DFT results

SevenNet-0 (machine-learned potential) run on LiTaO3 [Pnma] finished: energy relative to the R3c phase = 116.7 meV atom⁻¹